Computed values

Formula	Case	Functional	Surface formation energy [J m⁻²]
pyrochlore Er2V2O7	(110) facet	r²SCAN	1.21